- ZnS [R3m]: B3LYP E_form -1.0 eV per atom [expt.: ZnS (zinc blende, F-43m): formation enthalpy -49.2 kcal/mol (298 K)]
- Zn2GeSiP4 [I-4]: r2SCAN+rVV10 E_form -0.3 eV per atom
- CuSbS3 [Cc]: r2SCAN+rVV10 E_form -0.1 eV per atom
- Cd3Ti2O7 [Cmc21]: r2SCAN+rVV10 E_form -2.4 eV per atom
- SrPdHg4 [Cmcm]: DFT (r2SCAN) E_form -0.4 eV per atom
- HgGa2Se3 [P21/m]: DFT (r2SCAN) E_form -0.5 eV per atom
- rhombohedral CaC6: DFT (r2SCAN) E_form -0.1 eV per atom
- Ag2PbCdTe3S [Cm]: r2SCAN+rVV10 E_form -0.2 eV per atom
- La2Cu2O5 [Pbam]: r2SCAN+U E_form -2.5 eV per atom
- AlSe [R3m]: hybrid DFT (HSE06) E_form -0.8 eV per atom
- B1 LaSb: DFT (r2SCAN) E_form -1.5 eV per atom [expt.: formation enthalpy -70.8 kcal/mol (NaCl type)]
- Fe2TiO5 [Cmc21]: DFT (r2SCAN) E_form -2.3 eV per atom [expt.: Fe2TiO5 (pseudobrookite, Cmcm): formation enthalpy -1753.5 kJ/mol (298 K)]
- cubic SrTiO3 [Pm-3m]: DFT (r2SCAN) E_form -3.5 eV per atom [expt.: formation enthalpy -398.9 kcal/mol]
- ordered inverse spinel Zn2TiO4: DFT (r2SCAN) E_form -2.4 eV per atom [expt.: formation enthalpy -1649.8 kJ/mol (tetragonal, 298 K)]
- BaAgBiSe3 [Cmcm]: r2SCAN+rVV10 E_form -1.0 eV per atom
- A15 Nb3Bi: DFT (r2SCAN) E_form 0.0 eV per atom
- Li2CdCl4 [Imma]: hybrid DFT (HSE06) E_form -1.6 eV per atom
- Cr3GaC2 [P63/mmc]: DFT (r2SCAN) E_form -0.1 eV per atom
- NdCuSn [P63mc]: DFT (r2SCAN) E_form -0.7 eV per atom
- Mn4FeGe3 [P-31m]: DFT (r2SCAN) E_form -0.2 eV per atom
- Cu2FeGeSe4 [Pmn21]: DFT (r2SCAN) E_form -0.3 eV per atom
- Tm6MnSn2S14 [P3]: DFT (r2SCAN) E_form -1.7 eV per atom
- LuWO4 [P2/c]: r2SCAN+U+rVV10 E_form -3.0 eV per atom
- K2Zn3Se4 [Ibam]: hybrid DFT (HSE06) E_form -1.0 eV per atom